Calculated properties

monoclinic Sc4IrCl4 [C2/c, No. 15]
functional: DFT (r2SCAN)
worst-axis ρ_0λ: 75.9 ×10⁻¹⁶ Ω m²

Th2Al2Se [R-3m]
functional: r²SCAN+rVV10
worst-axis ρ_0λ: 30.0 ×10⁻¹⁶ Ω m²

rhombohedral HfTi2C2 [R-3m, No. 166]
functional: DFT (r2SCAN)
worst-axis ρ_0λ: 21.1 ×10⁻¹⁶ Ω m²

hexagonal Ba2Mg6Zn3 [P-62m, No. 189]
functional: DFT (r2SCAN)
worst-axis ρ_0λ: 25.1 ×10⁻¹⁶ Ω m²